DFT results

MgZnSSe (space group I2₁2₁2₁, #24) / PBEsol0 (remark: doubtful: it includes the strain energy of another functional's geometry) / ΔE_mix vs. P4̄m2 Zn₂SSe and P4̄m2 Mg₂SSe: 9.183 meV per atom
MgZn3S2Se2 (space group Fmm2) / PBEsol0 (remark: doubtful: it includes the strain energy of another functional's geometry) / ΔE_mix vs. P4̄m2 Zn₂SSe and P4̄m2 Mg₂SSe: 7.940 meV per atom